Simulation summary

Formula; Case; Method; Remark; Zinc-67 quadrupolar coupling C_Q [MHz]
amorphous Ga-Zn mixed oxide with a molar Ga-to-Zn ratio of 1:5; Zn atom (bonded to 4 O at 1.95 to 2.07 Å), defect-free, melt-quenched sample 6; r2SCAN with semicore states; "such values missed their lab check; a learned potential made the glass"; 17.4
amorphous In-Ga-Zn oxide (In:Ga:Zn = 1:3:6); "Zn atom (bonded to 4 O; 3.10 Å from the defect) at interstitial H (charge -1; as H on metal; nearest metals Zn at 1.6 Å, Zn at 1.7 Å, Zn at 2.9 Å, Zn at 3.1 Å and Zn at 3.2 Å)"; LAK on r2SCAN geometries; "such values missed their lab check; a learned potential made the glass; usually not the lowest form at this charge; includes a lasting rearrangement of the glass"; 15.8